Computed values

compound, case, theory, remark, O 1s BE shift (initial state only) vs. mean O BE of the defect-free film [eV], defect-induced initial-state shift in the O 1s binding energy of the same atom [eV]
a-InGaZnO4 cooled at a rate of 270 × 10¹² K/s, "O atom (bonded to 1 In and 2 Ga; 3.64 Å from the defect) at interstitial H (charge -1; as a hydroxyl; nearest metals Ga at 2.2 Å, Ga at 2.3 Å, Ga at 2.6 Å, Zn at 2.7 Å and Ga at 2.8 Å)", r²SCAN, "not checked against measurements; a learned potential made the glass; metals trap two of the electrons, and in HSE06 such forms are almost never as stable as charge +1; includes a lasting rearrangement of the glass; without the cell's charged background, about 0.2 eV higher per unit of positive charge; with the core hole its sign may differ", -0.20, 0.00
amorphous In-Ga-Zn oxide (In:Ga:Zn = 1:1:2), "O atom (bonded to 2 In and 1 Ga; 3.12 Å from the defect) at an O vacancy (charge 0; the missing O was bonded to 2 Ga and 1 Zn; nearest metals Ga at 1.6 Å, Ga at 1.6 Å, Zn at 2.4 Å, Zn at 3.2 Å and Zn at 3.6 Å)", r²SCAN, not checked against measurements; a learned potential made the glass; with the core hole its sign may differ, -0.21, -0.08
amorphous In-Zn-O with In:Zn = 2:1, "O atom (bonded to 3 In and 1 Zn; 3.20 Å from the defect) at an O vacancy holding one H (charge -1; as H on metal; the missing O was bonded to 3 In; nearest metals In at 1.5 Å, In at 2.1 Å, In at 2.4 Å, Zn at 2.4 Å and In at 3.6 Å)", r²SCAN, "not checked against measurements; a learned potential made the glass; it may ionize in a larger cell; metals trap two of the electrons, and in HSE06 such forms are almost never as stable as charge +1; includes a lasting rearrangement of the glass; without the cell's charged background, about 0.2 eV higher per unit of positive charge; with the core hole its sign may differ", -0.01, 0.20
"In-Ga-Zn oxide (amorphous, 3:1:2 metal atomic ratio)", "O atom (bonded to 1 Ga and 2 Zn; 3.09 Å from the defect) at an O vacancy holding one H (charge +1; as H on metal; the missing O was bonded to 2 In, 1 Ga and 1 Zn; nearest metals Zn at 2.0 Å, In at 2.1 Å, Ga at 2.3 Å, In at 2.5 Å and Zn at 3.2 Å)", r²SCAN, "not checked against measurements; a learned potential made the glass; without the cell's charged background, about 0.2 eV higher per unit of positive charge; with the core hole its sign may differ", 0.08, 0.34
amorphous In-Ga-Zn oxide (In:Ga:Zn = 3:1:1), "O atom (bonded to 2 In and 1 Zn; 2.11 Å from the defect) at interstitial H (charge -1; as a hydroxyl; nearest metals In at 2.5 Å, Zn at 2.7 Å, In at 2.7 Å, In at 2.8 Å and In at 3.1 Å)", r²SCAN, "not checked against measurements; a learned potential made the glass; it may ionize in a larger cell; metals trap two of the electrons, and in HSE06 such forms are almost never as stable as charge +1; includes a lasting rearrangement of the glass; without the cell's charged background, about 0.2 eV higher per unit of positive charge; with the core hole its sign may differ", -0.28, 0.02